According to r2SCAN, ZnRh₄Ge₂ (P4/mmm, no. 123) has an unscreened free-carrier plasma energy ħω_p of 5.97 eV, an energy of the lowest plasmon mode of 20.35 eV, a plasmonic quality factor −ε1/ε2 at 633 nm of 0.00, a solar-weighted absorptance of an optically thick sample of 43 %, a luminous transmittance T_lum for a 10 nm thin film of 29 % and a bandwidth of hyperbolic dispersion of 0.00 eV.

At the r²SCAN+rVV10 level, SnPtTe₄ (P2/m, no. 10) shows an unscreened free-carrier plasma energy ħω_p of 2.39 eV, a lowest bare plasma energy over all polarisations of 2.12 eV, an energy of the lowest plasmon mode of 17.60 eV, a solar-weighted absorptance of an optically thick sample of 43 %, a luminous transmittance T_lum for a 10 nm thin film of 18 % and a bandwidth of hyperbolic dispersion of 0.00 eV.